Crystal  Space group  Theory  Phonon-limited resistivity at 300 K [μΩ cm]
GdRu2B2  Fddd  PBEsol  54.0
Fe13Ge3  Pm-3m  PBEsol  31.0
CrB-type PtTh  -  r²SCAN  15.0
ordered Hf0.25Ti0.75N  Cmmm  PBEsol + SOC  18.0